DFT results

crystal, symmetry, case, theory, remark, result
VAl2Cl8, #15, "Cl_V^0, supercell of 44 atoms", r²SCAN+D3(BJ), -, total spin moment per cell 8 Bohr magnetons; maximum local spin moment 2.424 Bohr magnetons
AlSCl, P21/m, "Hg substituting for Al, 1 in 8", r²SCAN, -, total spin moment per cell 0.999 Bohr magnetons; maximum local spin moment 0.446 Bohr magnetons
Cs2MnF5, #123, "Co_Mn, 1/4 substitution", PBEsol, not the ground state, total spin moment per cell 12 Bohr magnetons; maximum local spin moment 3.632 Bohr magnetons
Gd2Si2O7, C2/m, "neutral O vacancy (site 3 of 3), 33-atom cell", r²SCAN, -, total spin moment per cell 42 Bohr magnetons; maximum local spin moment 6.756 Bohr magnetons
LaLuNb2O8, #3, "Li_i^0, supercell of 24 atoms", MS1, -, total spin moment per cell 1.001 Bohr magnetons; maximum local spin moment 0.310 Bohr magnetons
WMo2S5Te, #156, "W_Te^0, supercell of 36 atoms", r²SCAN, -, total spin moment per cell 1.999 Bohr magnetons; maximum local spin moment 1.232 Bohr magnetons
MnAuO3, #11, "H_i^0, supercell of 30 atoms", vdW-DF-cx, "not the ground state; doubtful: the moment doesn't fit the electron count, so bands are partly filled on this k-mesh", total spin moment per cell 23.69 Bohr magnetons; maximum local spin moment 3.736 Bohr magnetons
MgMoF5, #15, "Sc_Mg, 1/4 substitution", r²SCAN, not the ground state, total spin moment per cell 11 Bohr magnetons; maximum local spin moment 1.802 Bohr magnetons
Sr2OTe, P4/nmm, "Bi substituting for Te, 1 in 8", optB86b-vdW, -, total spin moment per cell 1 Bohr magnetons
zinc-blende ZnS, F-43m, "Co substituting for Zn, 12.5% Co", DD-r²SCANH, -, total spin moment per cell 3 Bohr magnetons; maximum local spin moment 2.615 Bohr magnetons
ordered PbS0.625Se0.375, #2, "Bi_Se (site 1 of 2), 1/6 substitution", HSE06, doubtful, total spin moment per cell 0.000 Bohr magnetons; maximum local spin moment 0.000 Bohr magnetons
chalcopyrite AgAlTe2, -, "Fe_Al, Fe doping level: 10%", r²SCAN, -, total spin moment per cell 5 Bohr magnetons; maximum local spin moment 3.635 Bohr magnetons
ZnSeO3, #62, "P_O (1-fold site), P doping level: 8.33%", r²SCAN+D4, -, total spin moment per cell 1 Bohr magnetons; maximum local spin moment 0.418 Bohr magnetons
Ra2TeF2, #139, "Sb_Te, 1/5 substitution", HSEsol, -, total spin moment per cell 1 Bohr magnetons; maximum local spin moment 0.594 Bohr magnetons
pyrite-type SiN2, -, "Se_N, 1/16 substitution", rev-vdW-DF2+SOC, -, total spin moment per cell 0.999 Bohr magnetons; maximum local spin moment 0.291 Bohr magnetons; largest single-atom μ_orb (magnitude) 0.000 Bohr magnetons
Hf3Zr2S9Se, #156, "Cl_S (site 7 of 9), 1/27 substitution", r²SCAN+rVV10, doubtful, total spin moment per cell 0.487 Bohr magnetons; maximum local spin moment 0.073 Bohr magnetons